Simulation summary

AuCsCl2 (No. 166) | r2SCAN+rVV10 | field gradient Vzz (Au): -41.2 ×10²¹ V/m² | field gradient's asymmetry (Au): 0.00
ScAl3C3 (P63/mmc), holes | HSE06 + spin-orbit coupling | Seebeck coefficient at 300 K (doping 1e+21 per cm³): 32 μV/K
Sc5CoRu4 (P4/mmm) | r2SCAN | mean spins by Hirshfeld partitioning (Co): 1.03 μB
BeNa2B2O5 (No. 15), substitutional vanadium impurity at the Na site | r2SCAN with HSE06 band edges | zero phonon line (electron capture at charge +2): 4.22 eV
AuAgRb2Cl6 (No. 139) | r2SCAN+rVV10 shifted to the HSE06 gap | direct absorption at 589 nm: 36 per μm
Bi2Te3 on phosphorene | r2SCAN+rVV10 with HSE06 band edges (remark: this method failed a lab check: barrier for holes) | hole barrier from the lower sheet into the upper: 0.196 eV
VAg2BaSeS3 (No. 1) | r2SCAN | rms displacement at 298 K (Ag, a): 0.174 Å | rms displacement at 298 K (Ag, b): 0.174 Å | rms displacement at 298 K (Ag, c): 0.219 Å | rms displacement at 298 K (Ba, a): 0.128 Å | rms displacement at 298 K (Ba, b): 0.127 Å | rms displacement at 298 K (Ba, c): 0.120 Å
Ni9V2As (No. 123) | r2SCAN + spin-orbit coupling | magnetic anisotropy constant: 0.19 MJ/m³ | magnetic anisotropy energy: 0.052 meV per magnetic atom
Co5W (No. 189) | r2SCAN + spin-orbit coupling | magnetic anisotropy constant: -0.10 MJ/m³ | magnetic anisotropy energy: -0.0084 meV per magnetic atom
Ga2Au2HfBa (No. 187) | r2SCAN | quadrupole coupling size (Hf): 449 MHz | highest NQR line (Hf): 96.2 MHz | field gradient Vzz (Au): 35.0 ×10²¹ V/m² | field gradient's asymmetry (Au): 0.00 | quadrupole coupling size (Au): 463 MHz | highest NQR line (Au): 232 MHz
RuSrO4 (No. 141) | r2SCAN | rms displacement at 298 K (Sr, c): 0.086 Å | rms displacement at 298 K (Ru, c): 0.082 Å | rms displacement at 298 K (O, c): 0.115 Å
AlVTa (No. 38) | r2SCAN | energy above hull: 61 meV/atom